At the DFT (PBE) level, PtNi5 intermetallic (Pmmm) (-2% uniaxial strain parallel to [001]) shows a net magnetization of 0.60 μB per atom.

According to DFT (PBE), titanium tantalum oxide (TiTaO4) (I-4m2) (-1% uniaxial strain parallel to [100]) has a net magnetization of 0.13 μB per atom.

According to DFT (r2SCAN), manganese bismuth fluoride (MnBi2F12) (I-42d) has a net magnetization of 0.33 μB per atom.

At the DFT (PBE) level, barium ruthenium oxide (Ba3Ru2O7) (I4/mmm) shows a net magnetization of 0.35 μB per atom.